Simulation summary

Q: What does transition-state theory on optB88-vdW//r2SCAN+rVV10 give for the reaction HfCl4 → HfCl3* + Cl* at a full inhibitor layer of aniline (bound by aniline → C6H6N* + ½ H2; 2.6 per nm²) on bare (110) face of molybdenum (1.54 nm² slab cell, gas phase at 10 Pa) (remark: not checked against measurements; an unconfirmed saddle; the inhibitors move aside, over an unknown barrier; with estimated vibrations)?
A: The Arrhenius activation energy at 250 °C, relative to the adsorbed state is 0.77 eV, the log k (base 10, k in s⁻¹) for the surface reaction from the adsorbed state at 250 °C is 5.7, the log10 of the backward rate constant (s⁻¹) at 250 °C is 6.3 and the base-10 logarithm of the per-site forward rate in s⁻¹ at 250 °C, assuming no reverse reaction is -1.7.

Q: What does transition-state theory on rev-vdW-DF2//r2SCAN+rVV10 give for the reaction Ru(dmbd)(CO)3 → Ru(dmbd)(CO)2* + CO* (Ru(dmbd)(CO)3 = tricarbonyl(2,3-dimethylbutadiene)ruthenium) at a full inhibitor layer of 3-hexyne (bound by hexyne → C6H9* + ½ H2; 2.7 per nm²), less one molecule per cell, on bare (111) face of copper (1.48 nm² slab cell, gas phase at 10 Pa) (remark: not checked against measurements; from a constrained structure, not a true saddle; the inhibitors move aside, over an unknown barrier; the top may be a constrained point on the way into the layer; with estimated vibrations)?
A: The Arrhenius activation energy at 250 °C, relative to the adsorbed state is 1.30 eV, the log k (base 10, k in s⁻¹) for the surface reaction from the adsorbed state at 250 °C is -0.4, the log10 of the backward rate constant (s⁻¹) at 250 °C is 6.5 and the base-10 logarithm of the per-site forward rate in s⁻¹ at 250 °C, assuming no reverse reaction is -8.8.

Q: What does transition-state theory on r2SCAN+rVV10 give for the reaction O-H* + MoO2Cl2 → O-MoO2Cl* + HCl at a full inhibitor layer of (diethylamino)trimethylsilane (bound by SiMe3(NEt2) + H* → SiC3H9* + C4H11N; 2.8 per nm²), less one molecule per cell, on amorphous SiO2 with 4.1 OH per nm² (1.45 nm² cell, gas at 10 Pa) (remark: not checked against measurements; one patch of a glass that a learned potential made; the slab has a lower form; with estimated vibrations)?
A: The Arrhenius activation energy at 400 °C, relative to the adsorbed state is 0.78 eV, the log10 of the frequency factor for reaction of the adsorbed molecule in s⁻¹ at 400 °C is 13.2, the log k (base 10, k in s⁻¹) for the surface reaction from the adsorbed state at 400 °C is 7.4, the log10 of the backward rate constant (s⁻¹) at 400 °C is 9.0, the kB T² d ln k_des/dT for the gaseous product at 400 °C is 0.42 eV and the log10 of the attempt frequency for desorption of the volatile product in s⁻¹ at 400 °C is 15.1.

Q: What does transition-state theory on r2SCAN+rVV10 give for the reaction O-H* + Zr(NMe2)4 → O-Zr(NMe2)3* + HNMe2 (Zr(NMe2)4 = tetrakis(dimethylamido)zirconium) on hydroxylated m-ZrO2(-111), bridging OH coverage 4.5 nm⁻² (1.33 nm² slab cell, gas phase at 10 Pa) (remark: this method missed its lab check on sticking probabilities; a lower path may exist; includes a rearrangement of the surface)?
A: The Arrhenius activation energy at 250 °C, relative to the adsorbed state is 0.42 eV, the log10 of the frequency factor for reaction of the adsorbed molecule in s⁻¹ at 250 °C is 13.4 and the log k (base 10, k in s⁻¹) for the surface reaction from the adsorbed state at 250 °C is 9.3.